{"compound": "TiSnTaS6", "system": "2D form, under an in-plane biaxial strain of +3.6%", "method": "PBEsol", "average DOS within approximately ±0.2 eV of the Fermi level [states/eV per atom]": 0.204, "E_strained − E_unstrained [meV per atom]": 22.89, "average in-plane stress σ2D (+ tensile, − compressive) [N/m]": 2.701}
{"compound": "Ti2ZrMoSi4", "space_group": "Pm", "system": "+3.6% [100] uniaxial strain", "method": "PBE", "average DOS within approximately ±0.2 eV of the Fermi level [states/eV per atom]": 0.548, "E_strained − E_unstrained [meV per atom]": 14.34, "axial stress under uniaxial loading (tensile positive) [GPa]": 8.123}
{"compound": "WSiC2", "space_group": "P-4m2", "method": "PBE", "average DOS within approximately ±0.2 eV of the Fermi level [states/eV per atom]": 0.689, "mean carrier speed at the Fermi energy [10⁵ m/s]": 3.955, "ħω_p (directional average) [eV]": 5.591, "intraband plasma frequency ωp (E ∥ ab) [eV]": 5.792, "c-axis Drude plasma frequency [eV]": 5.166, "orientationally averaged ρλ figure of merit [10⁻¹⁶ Ω m²]": 7.683}
{"compound": "CuInClBr", "space_group": "Amm2", "method": "rev-vdW-DF2", "remark": "doubtful", "average DOS within approximately ±0.2 eV of the Fermi level [states/eV per atom]": 0.229}
{"compound": "Sr2ZnOsO6", "space_group": "P4/mmm", "method": "r²SCAN+rVV10", "average DOS within approximately ±0.2 eV of the Fermi level [states/eV per atom]": 0.532}
{"compound": "HfTiTe4", "space_group": "P-3m1", "method": "LDA", "average DOS within approximately ±0.2 eV of the Fermi level [states/eV per atom]": 0.411}
{"compound": "AgAsSe2", "space_group": "P4/mmm", "method": "PBE", "average DOS within approximately ±0.2 eV of the Fermi level [states/eV per atom]": 0.445}
{"compound": "Nb2Si3C3Sn2", "space_group": "R3m", "method": "LDA", "average DOS within approximately ±0.2 eV of the Fermi level [states/eV per atom]": 0.572}